Calculated properties

With HSE06 on r2SCAN geometries, we obtain for AlP (F-43m) with C replacing 3.12% of the P atoms (7.6×10²⁰ cm⁻³) (neutral dopants arranged periodically, fixed undoped r2SCAN cell, without spin-orbit interaction) (remark: not checked against measurements) a valence band maximum minus Fermi energy for the pristine crystal with an equal number of holes in the rigid-band picture of 0.134 eV and a N(E_F) of the undoped host with rigid bands at the same hole concentration of 8.2e+21 per eV per cm³. With DFT (PBEsol), we obtain for the step edge parallel to [011] between (100) terraces of nickel (space group Fm-3m, cubic) (average over 8-fold coordinated Ni atoms (neighbors within 2.94 Å) on the stepped (11 -1 1) surface with 13.5 Å wide terraces and unreconstructed single-layer steps) an atomic shift from the bulk-truncated position perpendicular to the vicinal plane (positive toward the vacuum) of -0.04 Å, an average change from bulk in the lengths of bonds to neighboring atoms of -1.0 %, an ε_d − E_F (occupied states only) of -1.71 eV and an atomic moment μ_at of 0.73 μ_B. With a mean-field microkinetic model on rev-vdW-DF2 (worse than guessing on published processes), we obtain for thermal ALD of copper on a Cu(111) surface from Cu(hfac)2 (hfac = hexafluoroacetylacetonate) followed by SiH(CH3)3 (doses: 10 Pa for 2 s then 100 Pa for 10 s, with 5 s purges, hfac: hexafluoroacetylacetonate) (remark: this model missed its lab check; the precursor already loosens a ligand as it lands; the model has no sink for the precursor's carbon, so any that stays limits growth; no growth of Cu, with solid C favoured; that may be false, as this functional puts deposition too far uphill) a net per-cycle Cu growth at 300 °C of 0.00 atoms/nm² and a net per-cycle Cu growth at 400 °C of 0.00 atoms/nm². With RPBE//r2SCAN+rVV10, we obtain for the ligand transfer F* + Hhfac → hfac* + HF, which hands hfac to a top Hf atom (originally bonded to 6 F) on HfF4(-111) surface (cell area 1.78 nm²) (remark: not checked against measurements) an energy of the most stable bound state found, relative to the separated reactants of 0.38 eV and a reaction energy from the strongest-bound state located to the separated products of 0.17 eV. Calculations on randomly distributed Mo_Ru substitutional defects in ruthenium (space group P63/mmc, hexagonal) (concentration of 3.1 per 100 host sites, no thermal vibrations, isotropic average) with r2SCAN + Kubo-Greenwood on PBEsol geometries yield a residual electrical resistivity of 3.6 micro-ohm cm and a specific residual resistivity of the defects ρ_0/c of 1.2 μΩ cm per % of sites. With DFT-LDA, we obtain for rock salt AlN with Li on 8.33% of the cation sites and Ta on 8.33% of the cation sites (stress-free, one quasi-random Al40Li4Ta4N48 cell) (remark: the same calculation in r2SCAN+rVV10 missed its lab check) a relative energy with respect to the wurtzite phase of 2.3 meV per formula unit. Calculations on perovskite CaTiO3:Na,Ta (4 Na_Ca + 4 Ta_Ti per 8 f.u.) (stress-free P1 structure, one SQS configuration, axes of the pseudocubic cell with a ≤ b ≤ c) with DFT-LDA (remark: not checked against measurements; the perovskite cell's tilts and polarity may come from its cation order; the cell is polar, so this may be a frozen ferroelectric's response; includes local shifts around the defects) yield a formal-charge ionic polarization of 8.8 μC/cm2. Calculations on Rh(acac)3* → Rh(acac)2* + acac* on B-precovered Rh(111) (23.5 B/nm²) (1.57 nm² cell, acac: acetylacetonate) with RPBE//rev-vdW-DF2 (remark: the surface itself rearranges; the layer has a lower arrangement that the search missed; the search may have missed a lower arrangement of the layer; DFT didn't follow the whole path; the reactant is unbound in this method, so this means little) yield an activation energy from the adsorbed reactant of 1.53 eV.